Formula, Space group, Case, Theory, Result
Sn2GeSiO8, No. 44, "W_Sn defect (site 2 of 2), substituted fraction x = 1/8", DFT-r2SCAN, lattice constant a 6.408 Å; lattice constant b 6.442 Å; lattice constant c 5.989 Å; mean distance from the doped site to its 6 nearest neighbours 2.011 Å; change in volume per atom -0.201 %
Y3Se2, No. 167, -, DFT-r2SCAN, lattice constant a 6.917 Å; lattice constant c 19.79 Å; density 5.161 g/cm³; mean distance to the nearest neighbour 2.801 Å; shortest distance between two atoms 2.801 Å
Sn2S3Se, No. 5, "Sb_S defect (site 2 of 2), substituted fraction x = 1/18", DFT-r2SCAN, lattice constant a 11.89 Å; lattice constant b 5.862 Å; lattice constant c 5.985 Å; mean distance from the doped site to its 2 nearest neighbours 2.813 Å; change in volume per atom 0.654 %
HfMoN, P4/nmm, "C substituting for N, 1 in 8", DFT-r2SCAN, lattice constant a 3.197 Å; lattice constant c 7.768 Å; mean distance from the doped site to its 6 nearest neighbours 2.243 Å; change in volume per atom 0.720 %
YAu2Al4Si, P4/nmm, -, DFT-r2SCAN, lattice constant a 5.938 Å; lattice constant c 8.361 Å
Ta2NbIn2Se6, No. 5, -, DFT-r2SCAN, lattice constant a 10.49 Å; lattice constant b 6.056 Å; lattice constant c 8.996 Å
Ti5Sn3, P63/mcm, "Zr substituting for Ti (15-fold site), 1 in 20", DFT-r2SCAN, lattice constant a 8.045 Å; lattice constant c 5.437 Å; mean distance from the doped site to its 15 nearest neighbours 3.244 Å; change in volume per atom 0.843 %
Al4NP3, No. 38, "Pb_Al defect (next to 4 P), substituted fraction x = 1/24", DFT-r2SCAN, lattice constant a 3.691 Å; lattice constant b 7.423 Å; lattice constant c 10.40 Å; mean distance from the doped site to its 4 nearest neighbours 2.493 Å; change in volume per atom 1.214 %
Ba2PdCu3Sb4, No. 21, -, DFT-r2SCAN, lattice constant a 6.656 Å; lattice constant b 6.701 Å; lattice constant c 10.70 Å
chi-WCo3, -, "Hf_W defect, substituted fraction x = 1/6", DFT-PBEsol, lattice constant a 5.065 Å; lattice constant c 4.064 Å; mean distance from the doped site to its 12 nearest neighbours 2.576 Å; change in volume per atom 1.235 %
In3Ga5Se6S2, Pm, -, r²SCAN+D3(BJ), lattice constant a 6.626 Å; lattice constant b 3.814 Å; lattice constant c 16.26 Å
CdHg3ZnTe5, C2, "Bi substituting for Hg (site 2 of 3), 1 in 9", DFT-r2SCAN, lattice constant a 6.483 Å; lattice constant b 33.23 Å; lattice constant c 4.598 Å; mean distance from the doped site to its 4 nearest neighbours 3.057 Å; change in volume per atom 2.563 %
ZrP2O7, No. 58, "As_P defect, substituted fraction x = 1/8", DFT-HSE06, lattice constant a 6.761 Å; lattice constant b 8.459 Å; lattice constant c 5.441 Å; mean distance from the doped site to its 4 nearest neighbours 1.667 Å; change in volume per atom -0.241 %
In3SbSe2, No. 139, -, DFT-r2SCAN, lattice constant a 4.220 Å; lattice constant c 17.63 Å
CsRbSe, No. 129, -, DFT-r2SCAN, lattice constant a 5.833 Å; lattice constant c 8.250 Å; density 3.518 g/cm³; mean distance to the nearest neighbour 3.551 Å; mean distance from Se to its 8 nearest neighbours 3.573 Å
HfFeNiSi2, No. 119, "Sb_Si defect, substituted fraction x = 1/10", DFT-r2SCAN, lattice constant a 3.738 Å; lattice constant c 9.800 Å; mean distance from the doped site to its 5 nearest neighbours 2.438 Å; change in volume per atom 3.281 %
La4GeSb, -, "(001) slab, around 9 Å in thickness, indices relative to the ordered structure's axes", DFT-PBEsol, lattice constant a 6.475 Å; lattice constant b 6.601 Å; mean distance to the nearest neighbour 3.083 Å; height between the outermost atoms 6.935 Å
Cs2CuAuCl2Br4, No. 139, -, DFT-HSE06, lattice constant a 7.756 Å; lattice constant c 11.24 Å; density 4.503 g/cm³; mean distance to the nearest neighbour 2.658 Å; shortest distance between two atoms 2.140 Å
Y3Ni2AuIn3, No. 157, -, DFT-r2SCAN, lattice constant a 7.519 Å; lattice constant c 3.883 Å
MoFeRh14, No. 123, "Ni_Rh defect (site 2 of 5), substituted fraction x = 1/28", DFT-r2SCAN, lattice constant a 5.375 Å; lattice constant c 7.573 Å; mean distance from the doped site to its 12 nearest neighbours 2.681 Å; change in volume per atom -0.618 %
Sc3In3Ga2N8, Pm, "Al substituting for In (site 3 of 3), 1 in 6", DFT-r2SCAN, lattice constant a 5.880 Å; lattice constant b 3.418 Å; lattice constant c 10.92 Å; mean distance from the doped site to its 4 nearest neighbours 1.931 Å; change in volume per atom -2.543 %
Ta6CN2, No. 164, -, DFT-r2SCAN, lattice constant a 3.095 Å; lattice constant c 14.65 Å
NiAu3, No. 139, -, DFT-r2SCAN, lattice constant a 4.005 Å; lattice constant c 15.75 Å
Fe4PtPd, F-43m, "Au substituting for Fe, 25% Au", DFT-PBEsol, lattice constant a 6.942 Å; mean distance from the doped site to its 6 nearest neighbours 2.520 Å; change in volume per atom 13.01 %
Zr2AgIn, P4/mmm, "Cu substituting for Ag, 1 in 8", DFT-r2SCAN, lattice constant a 3.140 Å; lattice constant c 8.382 Å; mean distance from the doped site to its 12 nearest neighbours 3.016 Å; change in volume per atom -0.742 %
Co2WSi2, No. 139, "Nb_W defect, substituted fraction x = 1/5", DFT-r2SCAN, lattice constant a 3.529 Å; lattice constant c 9.792 Å; mean distance from the doped site to its 16 nearest neighbours 2.889 Å; change in volume per atom 0.673 %
MgRhZn, No. 6, -, DFT-r2SCAN, lattice constant a 3.095 Å; lattice constant b 4.267 Å; lattice constant c 6.804 Å; density 7.309 g/cm³; mean distance to the nearest neighbour 2.643 Å; mean distance from Mg to its 14 nearest neighbours 2.859 Å
Y3Ag3Ga8, No. 12, "Ca_Y defect (17-fold site), substituted fraction x = 1/6", DFT-r2SCAN, lattice constant a 13.57 Å; lattice constant b 9.560 Å; lattice constant c 4.283 Å; mean distance from the doped site to its 17 nearest neighbours 3.268 Å; change in volume per atom 0.274 %
MgZn2Te3, No. 9, "Br_Te defect (site 3 of 3), substituted fraction x = 1/18", DFT-r2SCAN, lattice constant a 7.629 Å; lattice constant b 13.27 Å; lattice constant c 7.653 Å; mean distance from the doped site to its 4 nearest neighbours 2.774 Å; change in volume per atom 0.565 %
Fe4Ir, -, "(110) film, about 9 Å thick ({310} on the underlying cubic axes)", DFT-PBEsol, lattice constant a 2.835 Å; lattice constant b 9.118 Å; mean distance to the nearest neighbour 2.426 Å; height between the outermost atoms 8.194 Å
Be2Sn2P3As, No. 5, "Pb_Sn defect, substituted fraction x = 1/12", DFT-HSE06, lattice constant a 12.23 Å; lattice constant b 5.453 Å; lattice constant c 5.451 Å; mean distance from the doped site to its 4 nearest neighbours 2.607 Å; change in volume per atom 0.521 %
SrMg2PtGa, -, "(100) slab, around 9 Å in thickness", DFT-PBEsol, lattice constant a 4.367 Å; lattice constant b 11.82 Å; mean distance to the nearest neighbour 2.673 Å; height between the outermost atoms 6.662 Å